- monoclinic Be1 Bi2 O9 Ta1 V1 [#8]: r2SCAN+rVV10 magnetic moment 0.00 Bohr magnetons per atom